Simulation summary

* dissociative ionization of gas-phase SiHBrI by electron impact to give SiHBr⁺ + I + 2e⁻: B2GP-PLYP-D3(BJ)//ωB97X-D3(BJ) (remark: not checked against measurements) thermochemical threshold at 0 K 10.84 eV
* gas-phase dissociative electron attachment e⁻ + SnHMe3 → SnMe3 + H⁻: B2GP-PLYP-D3(BJ)//ωB97X-D3(BJ) (remark: not checked against measurements) thermochemical threshold at 0 K 2.65 eV
* the gas-phase ion-pair formation e⁻ + VOCl → VCl⁺ + O⁻ + e⁻: CCSD(T)//ωB97X-D3(BJ) (remark: not checked against measurements; some of this molecule's thresholds have a large triples correction) thermochemical threshold at 0 K 12.76 eV
* dissociative ionization of gas-phase SeOCl by electron impact to give SeCl⁺ + O + 2e⁻: CCSD(T)//ωB97X-D3(BJ) (remark: not checked against measurements) thermochemical threshold at 0 K 13.25 eV
* the gas-phase ion-pair formation e⁻ + PMe2(SMe) → PMe(SMe)⁺ + CH3⁻ + e⁻: r2SCAN-D4//ωB97X-D3(BJ) (remark: not checked against measurements) thermochemical threshold at 0 K 9.89 eV
* electron-attachment-induced fragmentation of vapor-phase SeF5 into SeF4⁻ and neutral F: ωB97M-V//ωB97X-D3(BJ) (remark: not checked against measurements) thermochemical threshold at 0 K -1.05 eV
* the gas-phase dissociative electron attachment e⁻ + TiH3 → TiH2 + H⁻: ωB97M-V//ωB97X-D3(BJ) (remark: not checked against measurements) thermochemical threshold at 0 K 1.76 eV
* dissociative ionization of gas-phase SeS2 by electron impact to give SeS⁺ + S + 2e⁻: PBE0-D3(BJ)//ωB97X-D3(BJ) (remark: not checked against measurements) thermochemical threshold at 0 K 11.66 eV
* gas-phase ion-pair formation e⁻ + Co(NH2)(chd) → Co(chd)⁺ + NH2⁻ + e⁻, chd: 1,3-cyclohexadiene: B2GP-PLYP-D3(BJ)//ωB97X-D3(BJ) (remark: not checked against measurements; a ground state's spin is unsure; spin-contaminated) thermochemical threshold at 0 K 8.03 eV
* gas-phase dissociative electron attachment e⁻ + GaCpCl2 → GaCl2 + Cp⁻: ωB97M-V//ωB97X-D3(BJ) (remark: not checked against measurements) thermochemical threshold at 0 K 0.80 eV
* electron-induced dipolar dissociation of gaseous CoH2F into F⁻ and rearranged CoH2⁺: PBE0-D3(BJ)//ωB97X-D3(BJ) (remark: not checked against measurements; a ground state's spin is unsure; a species has a lower, rearranged form) thermochemical threshold at 0 K 7.20 eV
* gas-phase dissociative electron attachment e⁻ + Pt(CO)2(CNMe) → Pt(CO)2 + CNMe⁻ (as loosely held pieces), CNMe: methyl isocyanide: PBE0-D3(BJ)//ωB97X-D3(BJ) (remark: not checked against measurements) thermochemical threshold at 0 K 1.63 eV
* gas-phase ion-pair formation e⁻ + (SiMe2OMe)2O → CH3OSi(CH3)2OSi(CH3)2OCH2⁺ (rearranged) + H⁻ + e⁻, parent molecule: 1,3-dimethoxytetramethyldisiloxane: PBE0-D3(BJ)//ωB97X-D3(BJ) (remark: not checked against measurements) thermochemical threshold at 0 K 9.05 eV
* the gas-phase dissociative electron attachment e⁻ + MoSF3 → MoSF2⁻ + F: B2GP-PLYP-D3(BJ)//ωB97X-D3(BJ) (remark: not checked against measurements) thermochemical threshold at 0 K 2.64 eV
* the gas-phase dissociative electron attachment e⁻ + PtMe → Pt + CH3⁻: r2SCAN-D4//ωB97X-D3(BJ) (remark: not checked against measurements; a ground state's spin is unsure) thermochemical threshold at 0 K 3.10 eV
* electron-attachment-induced fragmentation of vapor-phase TiHCl3 into TiHCl2⁻ and neutral Cl: CCSD(T)//ωB97X-D3(BJ) (remark: not checked against measurements; a large triples correction) thermochemical threshold at 0 K 2.59 eV